Calculated properties

SrMg in Pm-3m, No. 221; GGA-PBE; average volume per atom 36.7 Å^3/atom
BeCo₂OF₄ in I4₁/amd, No. 141; r2SCAN+U; average volume per atom 11.4 Å^3/atom